DFT results

Q: What does PBEsol on rescaled r2SCAN geometries give for one fluorine atom introduced into the amorphous W₂C structure (without zero-point correction, top of the lowest-barrier long-range migration path in one cell, tungsten neighbors at 1.98, 2.07 and 2.11 Å) (remark: not checked against measurements; the glass itself settled at a site, which makes this unsure; a most stable site has a host atom moved to another place, and a lower one may have been missed; the search's rougher settings may have chosen the wrong site or path; the chain of hops may not join up in DFT; for H in metallic glasses such barriers are mostly above the measured ones; a learned potential made the glass)?
A: The activation energy of the diffusion coefficient is 3.19 eV.

Task: estimate the RPBE on rescaled r2SCAN geometries result for one carbon atom introduced into the amorphous Ta₂N structure (in a single cell, highest saddle point of the easiest unbounded migration path, Ta neighbours at 2.00, 2.03, 2.18, 2.42 Å, ZPE-uncorrected) (remark: not checked against measurements; a most stable site has a host atom moved to another place, and a lower one may have been missed; an unconverged hop may be higher; for H in metallic glasses such barriers are mostly above the measured ones; a learned potential made the glass).
Answer: activation energy of the diffusion coefficient 2.87 eV

Task: estimate the PBEsol on rescaled r2SCAN geometries result for one oxygen atom introduced into the amorphous Ni₅₀Zr₅₀ structure (single configuration, highest saddle point along the easiest infinite (percolating) pathway, Ni/Zr/Zr/Zr neighbours at 1.92/2.06/2.10/2.17 Å, no zero-point correction) (remark: not checked against measurements; a site's energy may be too low, if the glass itself settled; a most stable site has a host atom moved to another place, and a lower one may have been missed; for H in metallic glasses such barriers are mostly above the measured ones; a learned potential made the glass).
Answer: activation energy of the diffusion coefficient 1.88 eV

Task: estimate the r2SCAN meta-GGA result for an extra F atom in amorphous Ti42C17N41 (in one cell, at the highest saddle of the easiest endless path, with nearby atoms Ti 2.05, Ti 2.13, Ti 2.28, Ti 2.36 Å away, without zero-point energy) (remark: not checked against measurements; the glass itself settled at a site, which makes this unsure; a most stable site has a host atom moved to another place, and a lower one may have been missed; for H in metallic glasses such barriers are mostly above the measured ones; a learned potential made the glass).
Answer: activation energy of the diffusion coefficient 2.40 eV